First-principles data

| formula | symmetry | case | method | remark | surface energy γ [J m-2] |
|---|---|---|---|---|---|
| KOsF6 | R-3 | (11-20) surface, 7.5 Å film | vdW-DF-C09 | - | 0.25 |
| Na₃BiO₄ (110) surface | P2/c, no. 13 | film 8.5 angstroms in thickness | SevenNet-0 (machine-learned potential) | doubtful: the cell's symmetry or starting geometry may have kept it from a lower structure | 0.90 |
| YbZn₂As₂ (112̄0) surface | P3̄m1, no. 164 | film 6.2 angstroms in thickness | r2SCAN | - | 0.84 |
| HfTi₃Ga₂ (110) surface | Pmc2₁, no. 26 | film 9.5 angstroms in thickness | rev-vdW-DF2 | doubtful: it includes the strain energy of another functional's geometry | 2.09 |
| IrRhZnSn | F-43m | (110) surface, 11.0 Å film | r2SCAN | - | 1.26 |
| LaYSeS (112̄0) surface | R3m, no. 160 | film 12.1 angstroms in thickness | r2SCAN | - | 1.03 |
| YAuCuIn | F-43m | (110) surface, 7.1 Å film | r²SCAN+SOC | doubtful: it includes the strain energy of another functional's geometry | 1.14 |
| Ni₈InSn₂ (001) surface | Immm, no. 71 | film 16.4 angstroms in thickness | OFR2 | doubtful: it includes the strain energy of another functional's geometry | 1.98 |
| AuTlS2 | P4/mbm | (100) surface, 14.8 Å film | HISS+SOC | doubtful: it includes the strain energy of another functional's geometry | 0.13 |
| Ir₂Rh (001) surface | Immm, no. 71 | film 12.1 angstroms in thickness | optB86b-vdW | doubtful: it includes the strain energy of another functional's geometry | 3.56 |
| HfZrVN₃ (010) surface | Imm2, no. 44 | film 8.9 angstroms in thickness | mBEEF | doubtful: it includes the strain energy of another functional's geometry | 1.37 |
| Hf3Zn2 | P4/mmm | (101) surface, 6.3 Å film | HISS | doubtful: it includes the strain energy of another functional's geometry | 2.08 |
| IrAsTe (100) surface | Pmn2₁, no. 31 | film 9.8 angstroms in thickness | TM | doubtful: it includes the strain energy of another functional's geometry | 1.55 |
| BaIrNiSi₂ (100) surface | I4̄m2, no. 119 | film 6.0 angstroms in thickness | HSE06 | doubtful: it includes the strain energy of another functional's geometry | 1.17 |
| Sc2In3 | P4/m | (100) surface, 3.5 Å film | LDA | doubtful: it includes the strain energy of another functional's geometry | 1.25 |
| MgNb₂S₄ (001) surface | Pnnm, no. 58 | film 6.7 angstroms in thickness | LDA | doubtful: it includes the strain energy of another functional's geometry | 1.76 |
| FrRbO₄ (010) surface | C2/m, no. 12 | film 4.3 angstroms in thickness | PBEsol | - | 0.22 |
| Ba₂Ag₂Sn (010) surface | C2/c, no. 15 | film 6.3 angstroms in thickness | PBEsol | - | 0.67 |
| CuSbSe (010) surface | Pnma, no. 62 | film 10.2 angstroms in thickness | r²SCAN+D3(BJ) | - | 0.58 |
| Ti2TaMo3 | P4mm | (110) surface, 8.9 Å film | HSE06 | doubtful: it includes the strain energy of another functional's geometry | 2.42 |
| V₃W (001) surface | Cmcm, no. 63 | film 4.3 angstroms in thickness | r2SCAN | - | 2.91 |
| Sr₂In₂O₅ (100) surface | C2/m, no. 12 | film 4.8 angstroms in thickness | HSE06 | - | 0.56 |
| TiNi₂Cu (110) surface | P4/mmm, no. 123 | film 8.6 angstroms in thickness | r²SCAN+rVV10 | - | 2.06 |
| Ni₂AuCuSn₄ (101̄0) surface | P3̄m1, no. 164 | film 7.0 angstroms in thickness | PBEsol | - | 1.09 |